Calculated properties

[r2SCAN+rVV10] HfCl4 adsorbed on low-cristobalite SiO2(101) with a surface Cl density of 4.9 nm⁻², coverage 0.61 per nm², intact (remark: not checked against measurements): adsorption energy (negative if bound) = -0.37 eV